Calculated properties

With SevenNet-l3i5+D3(BJ) (machine-learned potential), we obtain for C22H24O4 (space group #2) a lowest ω_opt(Γ) (< 0 if imaginary) of 28.53 1/cm. Calculations on Pt3AgCu2Al2 (space group Pmmm) with EAM (force field) (remark: doubtful: it relaxed to a cell whose proportions differ from the given one's by over 8%) yield a lowest ω_opt(Γ) (< 0 if imaginary) of 77.71 1/cm. With MACE-MPA-0 (machine-learned potential), we obtain for KBeP (space group P63/mmc) a lowest ω_opt(Γ) (< 0 if imaginary) of 75.00 1/cm. Calculations on As2S2Se (space group #166) with rev-vdW-DF2 yield a lowest ω_opt(Γ) (< 0 if imaginary) of -25.45 1/cm. With MACE-MPA-0 (machine-learned potential), we obtain for LaAgC (space group P4/nmm) a lowest ω_opt(Γ) (< 0 if imaginary) of -126.2 1/cm. Calculations on MgTaPt6 (space group #123) with r2SCAN yield a lowest ω_opt(Γ) (< 0 if imaginary) of 91.88 1/cm. Calculations on Ba6MgCu (space group I4/mmm) with PET-OMat-S (machine-learned potential) yield a lowest ω_opt(Γ) (< 0 if imaginary) of 33.28 1/cm. With SevenNet-0+D3(BJ) (machine-learned potential), we obtain for C2F6Hg2O6S2 (space group #2) a lowest ω_opt(Γ) (< 0 if imaginary) of 24.88 1/cm. Calculations on ordered Hg0.25Zn0.75S0.5Se0.5 (space group #25) with Stillinger-Weber (force field) yield a lowest ω_opt(Γ) (< 0 if imaginary) of 50.79 1/cm. With LDA, we obtain for Ba2Zr2S5 (space group #123) a lowest ω_opt(Γ) (< 0 if imaginary) of 34.40 1/cm. With r2SCAN+D3(BJ), we obtain for C8H7BrO2 (space group #2) (P = 2 GPa) a lowest ω_opt(Γ) (< 0 if imaginary) of 54.58 1/cm. Calculations on URhGa5 (space group #123) (+0.8% strain applied along the [100] axis) with PBEsol yield a lowest ω_opt(Γ) (< 0 if imaginary) of 99.89 1/cm. Calculations on Rb2NaCoH6 (space group P-3m1) with AM05 yield a lowest ω_opt(Γ) (< 0 if imaginary) of 61.89 1/cm. Calculations on Rb2NbBr2I4 (space group #12) with SevenNet-0 (machine-learned potential) yield a lowest ω_opt(Γ) (< 0 if imaginary) of 12.89 1/cm. With WC, we obtain for AuGaCl4 (space group #82) a lowest ω_opt(Γ) (< 0 if imaginary) of -30.87 1/cm. Calculations on CoCuIn (space group I4mm) with HISS yield a lowest ω_opt(Γ) (< 0 if imaginary) of 160.1 1/cm.